| formula | case | theory | remark | reactive adsorption energy from the gas (negative if exothermic) [eV] |
|---|---|---|---|---|
| O2 on (2×1) Si0.5Ge0.5(100) with the dimer dangling bonds saturated by chlorine, one Cl per dimer atom | coverage 0.82 per nm², reacted: split into 2 × O (on Si), 1 O-O bond opened | ωB97M-V//r2SCAN+rVV10 | not checked against measurements; one random arrangement of the alloy; other products may be lower | -7.93 |
| ZnEt2 adsorbed on bare β-Si3N4(0001) | coverage 0.67 per nm², reacted: split into ZnC2H5 (on N and Si) and C2H5 (on Si), 1 Zn-C bond opened | RPBE-D3//r2SCAN+rVV10 | not checked against measurements; the surface is metastable, as it has a lower form; other products may be lower | -3.69 |
| Sn(NMe2)4 adsorbed on bare Si(100), with buckled dimers (p(2×2)) | coverage 0.85 per nm², reacted: split into SnC6H18N3 (on Si) and C2H6N (on Si), 1 Sn-N bond opened | r2SCAN+rVV10 | this method missed its lab check; other products may be lower | -6.16 |
| GeCl4 adsorption complex on clean W(110) | coverage 0.88 per nm², reacted: split into GeCl (on W) and 3 × Cl (on W), 3 Ge-Cl bonds opened | vdW-DF2 | the same calculation in r2SCAN+rVV10 missed its lab check | -5.15 |
| Cl2 adsorbed on hydroxylated hexagonal La2O3(0001), with 10.0 OH per nm² | coverage 0.83 per nm², reacted: split into 2 × Cl (on La), 1 Cl-Cl bond opened | RPBE-D3//r2SCAN+rVV10 | not checked against measurements; one of several forms of this termination; the surface is metastable, as it has a lower form; other products may be lower | -1.58 |
| 1,3-dimethylimidazol-2-ylidene adsorbed on Ru(0001), with a full layer of H in fcc hollows | coverage 0.99 per nm², reacted: C5H9N2 (with H from the surface, unbound) | r2SCAN+rVV10 | not checked against measurements; other products may be lower | -1.74 |
| atomic N adsorbed on hydroxylated α-Al2O3(0001), with 15.3 bridging OH per nm² | coverage 0.73 per nm², reacted: NH (with H from the surface, on O) | r2SCAN+rVV10 | not checked against measurements; other products may be lower | -1.92 |
| SiH2(NHtBu)2 adsorbed on bare Mo(110) | coverage 0.65 per nm², reacted: split into SiC8H21N2 (on Mo) and H (on Mo), 1 Si-H bond opened | r2SCAN+rVV10 | this method missed its lab check; other products may be lower | -4.02 |
| Br2 adsorbed on TiN(111), with a full layer of NH in the places of the next N | coverage 1.08 per nm², reacted: split into Br (on Ti) and Br (unbound), 1 Br-Br bond opened | rev-vdW-DF2 | not checked against measurements; an idealized termination | -2.10 |
| atomic N adsorbed on α-cristobalite SiO2(101) with 4.9 F per nm² | coverage 0.61 per nm², reacted: NO (with O from the surface, on Si) | RPBE-D3//r2SCAN+rVV10 | not checked against measurements; other products may be lower | -0.95 |
| F2 on fluorinated monoclinic HfO2(001) with F_br at 7.6 nm⁻² | coverage 0.95 per nm², reacted: split into 2 × F (on Hf), 1 F-F bond opened | ωB97M-V//r2SCAN+rVV10 | not checked against measurements; one of several forms of this termination; the surface is metastable, as it has a lower form; other products may be lower | -3.41 |
| NF3 adsorption complex on clean Cu(111) | coverage 1.14 per nm², reacted: split into NF (on Cu) and 2 × F (on Cu), 2 F-N bonds opened | vdW-DF2 | the same calculation in r2SCAN+rVV10 missed its lab check; other products may be lower | -4.40 |